First-principles data

r²SCAN shifted to the HSE06 gap run on F1 La1 Mo1 O4 (space group P2₁/c) finished: photon energy at which the direct absorption coefficient reaches 1 μm⁻¹ = 5.55 eV, calculated onset–gap separation (E_onset − E_gap) = 0.09 eV, photon energy at which the direct absorption coefficient reaches 10 μm⁻¹ = 5.60 eV, optical absorption coefficient for vertical transitions at a wavelength of 589 nm = 0.00 per μm, limiting efficiency of a 0.5-micrometre-thick solar cell based on the direct absorption spectrum = 0.0 %
r²SCAN+rVV10 shifted to the HSE06 gap run on Cl6 K1 Mg2 Na1 (space group C2/c) finished: photon energy at which the direct absorption coefficient reaches 1 μm⁻¹ = 6.38 eV, calculated onset–gap separation (E_onset − E_gap) = 0.32 eV, photon energy at which the direct absorption coefficient reaches 10 μm⁻¹ = 7.37 eV, optical absorption coefficient for vertical transitions at a wavelength of 589 nm = 0.00 per μm, limiting efficiency of a 0.5-micrometre-thick solar cell based on the direct absorption spectrum = 0.0 %
r²SCAN shifted to the HSE06 gap+SOC run on Ag1 Bi1 F4 (space group I4₁/amd) finished: photon energy at which the direct absorption coefficient reaches 1 μm⁻¹ = 4.27 eV, calculated onset–gap separation (E_onset − E_gap) = 0.07 eV, photon energy at which the direct absorption coefficient reaches 10 μm⁻¹ = 4.63 eV, optical absorption coefficient for vertical transitions at a wavelength of 589 nm = 0.00 per μm, limiting efficiency of a 0.5-micrometre-thick solar cell based on the direct absorption spectrum = 0.0 %
r²SCAN shifted to the HSE06 gap run on O6 Pt1 Sc1 Ta1 (space group P4₂nm) finished: photon energy at which the direct absorption coefficient reaches 1 μm⁻¹ = 3.15 eV, calculated onset–gap separation (E_onset − E_gap) = 0.48 eV, photon energy at which the direct absorption coefficient reaches 10 μm⁻¹ = 3.93 eV, optical absorption coefficient for vertical transitions at a wavelength of 589 nm = 0.00 per μm, limiting efficiency of a 0.5-micrometre-thick solar cell based on the direct absorption spectrum = 2.7 %
r²SCAN+rVV10 shifted to the HSE06 gap run on F5 V1 (space group P2₁) finished: photon energy at which the direct absorption coefficient reaches 1 μm⁻¹ = 4.98 eV, calculated onset–gap separation (E_onset − E_gap) = 0.06 eV, photon energy at which the direct absorption coefficient reaches 10 μm⁻¹ = 5.17 eV, optical absorption coefficient for vertical transitions at a wavelength of 589 nm = 0.00 per μm, limiting efficiency of a 0.5-micrometre-thick solar cell based on the direct absorption spectrum = 0.0 %
r²SCAN shifted to the HSE06 gap run on Mo2 O8 Tl1 Y1 (space group P3̄m1) finished: photon energy at which the direct absorption coefficient reaches 1 μm⁻¹ = 5.10 eV, calculated onset–gap separation (E_onset − E_gap) = 0.03 eV, photon energy at which the direct absorption coefficient reaches 10 μm⁻¹ = 5.45 eV, optical absorption coefficient for vertical transitions at a wavelength of 589 nm = 0.00 per μm, limiting efficiency of a 0.5-micrometre-thick solar cell based on the direct absorption spectrum = 0.0 %
r²SCAN shifted to the HSE06 gap run on O12 P4 Rb1 Sm1 (space group C2/c) (remark: 4f levels left out) finished: photon energy at which the direct absorption coefficient reaches 1 μm⁻¹ = 8.06 eV, calculated onset–gap separation (E_onset − E_gap) = 0.63 eV, photon energy at which the direct absorption coefficient reaches 10 μm⁻¹ = 8.78 eV, optical absorption coefficient for vertical transitions at a wavelength of 589 nm = 0.00 per μm, limiting efficiency of a 0.5-micrometre-thick solar cell based on the direct absorption spectrum = 0.0 %
r²SCAN+rVV10 shifted to the HSE06 gap run on Cl8 Cs1 Pu2 Tl1 (space group P2/m) finished: photon energy at which the direct absorption coefficient reaches 1 μm⁻¹ = 5.37 eV, calculated onset–gap separation (E_onset − E_gap) = 1.76 eV, photon energy at which the direct absorption coefficient reaches 10 μm⁻¹ = 5.88 eV, optical absorption coefficient for vertical transitions at a wavelength of 589 nm = 0.00 per μm, limiting efficiency of a 0.5-micrometre-thick solar cell based on the direct absorption spectrum = 0.1 %
r²SCAN+U shifted to the HSE06 gap run on F7 La1 Mn1 (space group P2₁/c) finished: photon energy at which the direct absorption coefficient reaches 1 μm⁻¹ = 5.46 eV, calculated onset–gap separation (E_onset − E_gap) = 0.07 eV, photon energy at which the direct absorption coefficient reaches 10 μm⁻¹ = 5.96 eV, optical absorption coefficient for vertical transitions at a wavelength of 589 nm = 0.00 per μm, limiting efficiency of a 0.5-micrometre-thick solar cell based on the direct absorption spectrum = 0.0 %
r²SCAN shifted to the HSE06 gap run on SrGeSeO6 (space group P312) finished: photon energy at which the direct absorption coefficient reaches 1 μm⁻¹ = 5.20 eV, calculated onset–gap separation (E_onset − E_gap) = 0.42 eV, photon energy at which the direct absorption coefficient reaches 10 μm⁻¹ = 5.62 eV, optical absorption coefficient for vertical transitions at a wavelength of 589 nm = 0.00 per μm, limiting efficiency of a 0.5-micrometre-thick solar cell based on the direct absorption spectrum = 0.0 %
r²SCAN shifted to the HSE06 gap run on hexagonal LaPO₄ finished: photon energy at which the direct absorption coefficient reaches 1 μm⁻¹ = 7.07 eV, calculated onset–gap separation (E_onset − E_gap) = 0.03 eV, photon energy at which the direct absorption coefficient reaches 10 μm⁻¹ = 7.20 eV, optical absorption coefficient for vertical transitions at a wavelength of 589 nm = 0.00 per μm, limiting efficiency of a 0.5-micrometre-thick solar cell based on the direct absorption spectrum = 0.0 %
r²SCAN+rVV10 shifted to the HSE06 gap run on C₆H₄N₂O₇U (space group C2) finished: photon energy at which the direct absorption coefficient reaches 1 μm⁻¹ = 4.21 eV, calculated onset–gap separation (E_onset − E_gap) = 0.05 eV, photon energy at which the direct absorption coefficient reaches 10 μm⁻¹ = 4.97 eV, optical absorption coefficient for vertical transitions at a wavelength of 589 nm = 0.00 per μm, limiting efficiency of a 0.5-micrometre-thick solar cell based on the direct absorption spectrum = 0.0 %
r²SCAN shifted to the HSE06 gap run on Na1 S2 Tm1 (space group R3̄m) (remark: 4f levels left out) finished: photon energy at which the direct absorption coefficient reaches 1 μm⁻¹ = 4.27 eV, calculated onset–gap separation (E_onset − E_gap) = 0.99 eV, photon energy at which the direct absorption coefficient reaches 10 μm⁻¹ = 4.31 eV, optical absorption coefficient for vertical transitions at a wavelength of 589 nm = 0.00 per μm, limiting efficiency of a 0.5-micrometre-thick solar cell based on the direct absorption spectrum = 0.0 %
r²SCAN shifted to the HSE06 gap run on α-Ga4GeO8 (space group C2/m) finished: photon energy at which the direct absorption coefficient reaches 1 μm⁻¹ = 4.83 eV, calculated onset–gap separation (E_onset − E_gap) = 0.58 eV, photon energy at which the direct absorption coefficient reaches 10 μm⁻¹ = 5.53 eV, optical absorption coefficient for vertical transitions at a wavelength of 589 nm = 0.00 per μm, limiting efficiency of a 0.5-micrometre-thick solar cell based on the direct absorption spectrum = 0.0 %
r²SCAN shifted to the HSE06 gap run on As2 Cd1 F13 H1 (space group P2₁/c) finished: photon energy at which the direct absorption coefficient reaches 1 μm⁻¹ = 7.51 eV, calculated onset–gap separation (E_onset − E_gap) = 0.52 eV, photon energy at which the direct absorption coefficient reaches 10 μm⁻¹ = 8.02 eV, optical absorption coefficient for vertical transitions at a wavelength of 589 nm = 0.00 per μm, limiting efficiency of a 0.5-micrometre-thick solar cell based on the direct absorption spectrum = 0.0 %
r²SCAN+rVV10 shifted to the HSE06 gap run on Cs6H5I (space group C2/m) finished: photon energy at which the direct absorption coefficient reaches 1 μm⁻¹ = 3.93 eV, calculated onset–gap separation (E_onset − E_gap) = 0.03 eV, photon energy at which the direct absorption coefficient reaches 10 μm⁻¹ = 4.04 eV, optical absorption coefficient for vertical transitions at a wavelength of 589 nm = 0.00 per μm, limiting efficiency of a 0.5-micrometre-thick solar cell based on the direct absorption spectrum = 0.1 %
r²SCAN shifted to the HSE06 gap run on C2 O6 Rb2 Sr1 (space group R3̄m) finished: photon energy at which the direct absorption coefficient reaches 1 μm⁻¹ = 7.47 eV, calculated onset–gap separation (E_onset − E_gap) = 1.52 eV, photon energy at which the direct absorption coefficient reaches 10 μm⁻¹ = 7.80 eV, optical absorption coefficient for vertical transitions at a wavelength of 589 nm = 0.00 per μm, limiting efficiency of a 0.5-micrometre-thick solar cell based on the direct absorption spectrum = 0.0 %
r²SCAN shifted to the HSE06 gap run on Br1 Co2 Na5 S4 (space group I4mm) finished: photon energy at which the direct absorption coefficient reaches 1 μm⁻¹ = 3.70 eV, calculated onset–gap separation (E_onset − E_gap) = 0.09 eV, photon energy at which the direct absorption coefficient reaches 10 μm⁻¹ = 3.70 eV, optical absorption coefficient for vertical transitions at a wavelength of 589 nm = 0.00 per μm, limiting efficiency of a 0.5-micrometre-thick solar cell based on the direct absorption spectrum = 0.5 %
r²SCAN+rVV10 shifted to the HSE06 gap run on Li2YInBr6 (space group R3) finished: photon energy at which the direct absorption coefficient reaches 1 μm⁻¹ = 4.02 eV, calculated onset–gap separation (E_onset − E_gap) = 0.06 eV, photon energy at which the direct absorption coefficient reaches 10 μm⁻¹ = 4.03 eV, optical absorption coefficient for vertical transitions at a wavelength of 589 nm = 0.00 per μm, limiting efficiency of a 0.5-micrometre-thick solar cell based on the direct absorption spectrum = 0.0 %
r²SCAN shifted to the HSE06 gap run on Ge2 Mg1 O7 Sr2 (space group P4̄2₁m) finished: photon energy at which the direct absorption coefficient reaches 1 μm⁻¹ = 5.59 eV, calculated onset–gap separation (E_onset − E_gap) = 0.10 eV, photon energy at which the direct absorption coefficient reaches 10 μm⁻¹ = 6.19 eV, optical absorption coefficient for vertical transitions at a wavelength of 589 nm = 0.00 per μm, limiting efficiency of a 0.5-micrometre-thick solar cell based on the direct absorption spectrum = 0.0 %
r²SCAN+U shifted to the HSE06 gap run on Ni1 O6 Sr4 (space group R3̄c) finished: photon energy at which the direct absorption coefficient reaches 1 μm⁻¹ = 2.94 eV, calculated onset–gap separation (E_onset − E_gap) = 0.05 eV, photon energy at which the direct absorption coefficient reaches 10 μm⁻¹ = 3.02 eV, optical absorption coefficient for vertical transitions at a wavelength of 589 nm = 0.00 per μm, limiting efficiency of a 0.5-micrometre-thick solar cell based on the direct absorption spectrum = 5.4 %
r²SCAN shifted to the HSE06 gap+SOC run on BiAsO3 (space group P21/c) finished: photon energy at which the direct absorption coefficient reaches 1 μm⁻¹ = 3.58 eV, calculated onset–gap separation (E_onset − E_gap) = 0.38 eV, photon energy at which the direct absorption coefficient reaches 10 μm⁻¹ = 3.86 eV, optical absorption coefficient for vertical transitions at a wavelength of 589 nm = 0.00 per μm, limiting efficiency of a 0.5-micrometre-thick solar cell based on the direct absorption spectrum = 0.8 %
r²SCAN+U shifted to the HSE06 gap run on F6 Fe4 O1 (space group P1̄) finished: photon energy at which the direct absorption coefficient reaches 1 μm⁻¹ = 4.18 eV, calculated onset–gap separation (E_onset − E_gap) = 1.08 eV, photon energy at which the direct absorption coefficient reaches 10 μm⁻¹ = 5.43 eV, optical absorption coefficient for vertical transitions at a wavelength of 589 nm = 0.00 per μm, limiting efficiency of a 0.5-micrometre-thick solar cell based on the direct absorption spectrum = 0.2 %
r²SCAN+rVV10 shifted to the HSE06 gap run on C10H8O5 (space group P-1) finished: photon energy at which the direct absorption coefficient reaches 1 μm⁻¹ = 4.00 eV, calculated onset–gap separation (E_onset − E_gap) = 0.00 eV, photon energy at which the direct absorption coefficient reaches 10 μm⁻¹ = 4.06 eV, optical absorption coefficient for vertical transitions at a wavelength of 589 nm = 0.00 per μm, limiting efficiency of a 0.5-micrometre-thick solar cell based on the direct absorption spectrum = 0.0 %